DFT results

LaPb<sub>3</sub> (Pm-3m), at a pressure of 8 GPa by DFT-PBE (remark: doubtful) => mean Fermi velocity 5.533 10⁵ m/s